compound  case  theory  remark  result
bare Ni(111) substrate  ordered monolayer of the thiol C18H38S (R-SH → RS* + ½ H2, R = octadecyl), packing density 5.5 molecules/nm², 2 per supercell  r2SCAN+rVV10 on rev-vdW-DF2 geometries  this kind of calculation missed its lab check; such changes were mostly too negative  work function change upon coating -1.68 eV
a-Si:H (10% H, H₁₂Si₁₀₈ cell)  reaction Si-Si + HBr → Si-Br + H-Si of one molecule with one Si-Si bond, one Si–Si bond (2.43 Å) chosen for a low-lying TS, with 4 Si around the attacked atom and 4 Si around the leaving atom, whose other bonds lie at 94°, 104° and 126° to it  r2SCAN on r2SCAN+rVV10 geometries  the same calculation in r2SCAN+rVV10 missed its lab check on reaction energies; a learned potential made the glass; other bonds change too; some cells of the glass have a lower form  E(product) − E(empty glass) − E(free molecule) -0.20 eV
Ga atom dissolved interstitially in amorphous W₃₉Si₂₃N₃₈  relaxation started from the biggest holes in the network, averaged over sites  r2SCAN meta-GGA  this method missed its lab check; a learned potential made the glass; the glass settled further at some sites; single hops understate the barrier to diffusion  activation energy of the lowest-barrier elementary jump 1.32 eV; E_sol at the TS of the minimum-barrier hop (vs. bulk Ga) 1.42 eV
transition state of the gas-phase protolysis Rh(C2H4)2(acac) + HBr → Rh(C2H4)2Br + Hacac  singlet path; Hacac: acetylacetone (enol), acac: acetylacetonate  ωB97X-D3(BJ)  -  breaking Rh–O bond length 2.10 Å; bond order (Mayer) of the Rh–O bond undergoing cleavage 0.55; breaking H–Br bond length 1.70 Å; bond order (Mayer) of the H–Br bond undergoing cleavage 0.55; r(Rh–Br) for the bond being formed 3.04 Å; MBO of the forming Rh–Br bond 0.26
one additional C atom incorporated in an amorphous W₆₄B₂₀N₁₆ matrix  in one cell, at the most stable site, with nearby atoms B 1.63, W 2.22, W 2.23, W 2.28, W 2.32, W 2.33, W 2.33 Å away  r2SCAN meta-GGA  a most stable site has a host atom moved to another place, and a lower one may have been missed; a learned potential made the glass  QTAIM charge on C -1.73 e; estimated carbon partial volume v_C 1.5 Å^3; maximum atomic displacement in the host (occurring for B) 4.28 Å
hydroxylated wurtzite ZnO(10-10), with 3.0 terminal OH, 3.0 bridging OH and 3.0 H2O per nm²  etch step *Zn + *OH + HF(g) + HF(g) → *Zn-F + HF(g) + H2O(g) (HF turning OH into H2O, with a second HF as the proton's relay), A_cell = 1.34 nm²  r2SCAN+rVV10  the saddle covers only a later part of the step  Δμz per cell (TS − initial surface, z pointing out of the surface) -0.28 e Å
Zr_Ru substitutional defect in amorphous Ru₅₀Ta₅₀  arithmetic mean over sites  RPBE on r2SCAN geometries  not checked against measurements; a learned potential made the glass; some hops differ from the host atom's; only 1 site gave a value; sites were chosen for an easy hop of the host's atom  solute–vacancy binding energy for an adjacent Ru vacancy (positive = attraction) 0.17 eV
RhCl3 adsorbed on Rh(111) precovered with 7.9 NH per nm²  1.01 nm² cell  r2SCAN+rVV10//rev-vdW-DF2  the same calculation in rev-vdW-DF2 missed its lab check on clean surfaces; an adsorbed state may be short-lived; it may split as it lands; the slab's lower magnetic state isn't used  adsorption energy relative to that on the clean surface (positive = destabilized) 1.28 eV
amorphous Ga-Zn-O with Ga:Zn = 2:1  Ga atom (bonded to 4 O; 3.72 Å from the defect) at an O vacancy (charge +2; the missing O was bonded to 3 Ga and 1 Zn; nearest metals Ga at 2.4 Å, Ga at 2.4 Å, Ga at 2.5 Å, Zn at 2.7 Å and Zn at 3.0 Å)  HSE06 on r2SCAN geometries  such values missed their lab check; a learned potential made the glass; includes a lasting rearrangement of the glass  C_Q(⁷¹Ga) -20.0 MHz
wurtzite Al0.75Sc0.25N with Mg on 4.17% of the cation sites and Zr on 4.17% of the cation sites  stress-free, one quasi-random Al32Sc12Zr2Mg2N48 cell, uniform polarization reversal through the layered hexagonal structure  DFT-LDA  not checked against measurements  polarization switching barrier 54.6 meV per formula unit; energy difference between the reversed and initial states at fixed dopant positions 11.0 meV per formula unit; spontaneous polarization Ps (half the switched charge along c) 109.8 μC/cm²
gaseous AlBr3(PMe3)  name: tribromo(trimethylphosphine)aluminium  G0W0@ωB97X-D3(BJ)//ωB97X-D3(BJ)  not checked against measurements  BE of occupied level 2 (levels counted from the highest, degeneracies grouped) 10.3 eV; BE of occupied level 3 (levels counted from the highest, degeneracies grouped) 10.6 eV; BE of occupied level 4 (levels counted from the highest, degeneracies grouped) 11.8 eV; BE of occupied level 5 (levels counted from the highest, degeneracies grouped) 13.3 eV; BE of occupied level 6 (levels counted from the highest, degeneracies grouped) 14.2 eV; BE of occupied level 7 (levels counted from the highest, degeneracies grouped) 14.8 eV
amorphous In-Zn oxide (In:Zn = 2:1)  O atom (bonded to 3 In and 1 Zn; 2.79 Å from the defect) at an O vacancy (charge +2; the missing O was bonded to 2 In and 2 Zn; nearest metals Zn at 2.0 Å, In at 2.2 Å, Zn at 2.3 Å, In at 2.4 Å and In at 3.6 Å)  HSE06 on r2SCAN geometries  such values missed their lab check; a learned potential made the glass; includes a lasting rearrangement of the glass  ¹⁷O QCC (C_Q) 1.53 MHz